DFT results

Q: What does hybrid DFT (HSE06) give for B_O in B-Ta2O5 (on the 8f site with 2 Ta neighbours at a mean 1.92 Å) (remark: this charge state isn't settled)?
A: The nearest-neighbour B–O distance, charge state +5 is 1.41 Å, the B displacement from the ideal lattice site, charge state +5 is 2.23 Å, the nearest-neighbour B–O distance, charge state +3 is 1.37 Å, the B displacement from the ideal lattice site, charge state +3 is 1.65 Å, the nearest-neighbour B–O distance, charge state -1 is 1.40 Å and the B displacement from the ideal lattice site, charge state -1 is 1.29 Å.